| crystal | case | method | interatomic distance of the newly created Zn-N bond in the reaction product [Å] | interatomic distance of the newly created C-Al bond in the reaction product [Å] |
|---|---|---|---|---|
| clean AlN(000-1)-(2×2) with Al adatoms | reaction Zn(C2H5)2(g) → ZnC2H5* + C2H5* (dissociative adsorption; ZnC2H5 goes to the N rest atom and C2H5 to the Al adatom) at an adatom and the nearest rest atom (bare Al and bare N), in-plane supercell area 1.00 nm² | r2SCAN+rVV10 | 1.87 | 1.96 |